Simulation summary

Calculations on the (010) face of M'-type yttrium tantalate (11.1 Å slab) with HSE06@PBE yield an IP of 8.8 eV. With DFT (LDA), we obtain for the (110) surface of BNbO4 in I41/amd (4.4 Å film) a CBM depth below vacuum of 5.6 eV. Calculations on ordered Sn0.75Si0.25O2 in C2, #5 with rigid-ion Morse (force field) yield a mean atomic volume of 12 Å³ per atom. With rev-vdW-DF2, we obtain for a neutral V_Mo center (site 1 of 2) in ordered W0.25Mo0.75Te2 in Imm2, #44 (simulation box of 24 atoms) a mean outward NN displacement Δr around the defect of -0.070 angstrom and a largest displacement of a host atom of 0.087 angstrom. Calculations on the (001) face of TiTa2Si6 in C222, #21 (19.8 Å slab) with PET-MAD-S 1.6 (machine-learned potential) yield a γ_surf of 2.3 J/m². Calculations on FeNiTlTeS in C222_1, #20 with DFT (LDA) (remark: not the ground state) yield a magnetic moment per atom of 0.4 μB/atom. Calculations on an Al_Ga center in ordered In0.75Ga0.25Te0.25Se0.75 in P3m1, #156 (1-in-4 replacement) with MACE-MPA-0+D3(BJ) (machine-learned potential) yield a substitution energy E_sub of -0.1 eV. With PBE+D3(BJ), we obtain for ordered Sn0.25Ge0.25Si0.5O2 in Cmmm, #65 a calculated largest gap near EF of 2.327 eV and a calculated HOMO-LUMO energy gap ΔEHL of 2.327 eV.